solution-phase reaction NH2OH + GeH(SiH3)3 → Ge(ONH2)(SiH3)3 + H2 (solvent: water), in pure water, 1 M undissociated molecules, continuum solvation only; ωB97M-V/C-PCM//B3LYP-D4 (remark: checked against only a few measurements); free energy of reaction ΔGr (T = 25 °C) 18.2 kJ mol⁻¹
BN in P6_3mc, No. 186, (10-10) surface, hexagonal wurtzite, slab model 19.8 Å thick, atomic positions relaxed in the 1×1 surface unit cell, split between atomic planes spaced 1.47 Å, each surface exposing both boron and nitrogen; r2SCAN (remark: may be a surface state); ionization energy from the highest occupied level 6.59 eV